Simulation summary

Ta$_{2}$Ru in I4/mmm, tetragonal, (001)-oriented surface, 9.7 Å thick; HISS+SOC; work function: 4.25 eV
Zr$_{4}$PtSi in P4/mcc, tetragonal, (101)-oriented surface, 4.2 Å thick; WC; work function: 3.36 eV
Mn$_{4}$AlC$_{2}$As in P-6m2, hexagonal, (11-20)-oriented surface, 5.8 Å thick; r2SCAN (remark: doubtful); work function: 4.38 eV
La2PdAl6 in P-3m1, (10-10) surface, 5.2 Å film; HISS (remark: doubtful); work function: 2.58 eV
RhIn2 in Fm-3m, (111) surface, 3.6 Å film; LDA; work function: 4.49 eV
TiRhCuSn in F-43m, cubic, (110)-oriented surface, 4.4 Å thick; PBEsol; work function: 4.43 eV
WReS$_{4}$ in Pmmn, orthorhombic, isolated sheet, number of layers: 1; rVV10; work function: 4.58 eV
Ti$_{5}$Co$_{3}$Al$_{2}$ in P4/mmm, tetragonal, (110)-oriented surface, 8.1 Å thick; r2SCAN (remark: doubtful); work function: 4.19 eV
Ag$_{5}$Sn in C2/m, monoclinic, (100)-oriented surface, 9.5 Å thick; HSE06; work function: 4.44 eV
Y$_{6}$CoCu$_{5}$ in Immm, orthorhombic, (001)-oriented surface, 21.6 Å thick; LDA; work function: 3.46 eV
Pd$_{3}$Ni$_{7}$ in C2/m, monoclinic, (110)-oriented surface, 10.4 Å thick; r2SCAN; work function: 4.55 eV
YbPdPb in P-62m, (10-10) surface, 20.3 Å film; HSE06; work function: 3.32 eV
V$_{11}$Fe in Immm, orthorhombic, (001)-oriented surface, 18.6 Å thick; BEEF-vdW; work function: 4.89 eV
RhNi in I4$_{1}$/amd, tetragonal, (100)-oriented surface, 3.6 Å thick; PBEsol; work function: 5.18 eV
BaMgAu$_{2}$Ga in I-4m2, tetragonal, (100)-oriented surface, 4.4 Å thick; HSE06; work function: 2.62 eV
Pd2PtGe2 in Cmc21, (100) surface, 7.6 Å film; HSE06; work function: 4.78 eV
Ti$_{3}$Ir$_{2}$Ge$_{3}$ in P-62m, hexagonal, (10-10)-oriented surface, 6.1 Å thick; SOGGA; work function: 4.52 eV
SrCa3Zn in Cm, (010) surface, 4.1 Å film; AM05; work function: 1.26 eV
TaTi2Si3 in P2/m, (100) surface, 11.2 Å film; HSE06; work function: 3.40 eV
AgCuO$_{2}$ in P2$_{1}$/c, monoclinic, (010)-oriented surface, 9.8 Å thick; PBEsol; work function: 5.77 eV
Ca$_{4}$Zn$_{3}$In in I4/mmm, tetragonal, (100)-oriented surface, 10.4 Å thick; r2SCAN; work function: 3.17 eV
PdGa$_{3}$Sn in P2$_{1}$/m, monoclinic, (010)-oriented surface, 5.8 Å thick; LDA; work function: 4.47 eV
NbIr in P4/mmm, tetragonal, (101)-oriented surface, 9.1 Å thick; r2SCAN+SOC (remark: doubtful: the cells may differ in a second way, such as a distortion that only some of them made, so their differences needn't come from the stated change); work function: 4.60 eV
CmPd$_{3}$, (111) slab, thickness ca. 7 Å, Cm → Pb substitution at the outermost Cm positions; HISS (remark: doubtful); work function: 4.44 eV
Sc$_{5}$PdNi$_{4}$ in P4/mmm, tetragonal, (110)-oriented surface, 6.7 Å thick; HSE06; work function: 3.62 eV
Ag$_{4}$Al$_{5}$ in I4/mmm, tetragonal, (100)-oriented surface, 12.8 Å thick; PBEsol; work function: 4.21 eV
Pt$_{2}$PdIn$_{4}$ in R-3m, rhombohedral, (10-11)-oriented surface, 10.8 Å thick; r2SCAN+rVV10; work function: 4.14 eV
Si$_{2}$C in I-4m2, tetragonal, (100)-oriented surface, 4.9 Å thick; HSE06 (remark: doubtful); work function: 5.27 eV
MnRuNiGa in F-43m, cubic, (110)-oriented surface, 8.3 Å thick; r2SCAN; work function: 4.56 eV
Heusler ScNi$_{2}$Ga, (110)-oriented surface, 10.5 Å thick; BEEF-vdW; work function: 4.00 eV
Fe$_{3}$Pt in I4/mmm, tetragonal, (100)-oriented surface, 9.1 Å thick; PBEsol; work function: 4.68 eV
Ru2Ni2Cu3 in R3m, (11-20) surface, 6.4 Å film; AM05 (remark: doubtful); work function: 4.23 eV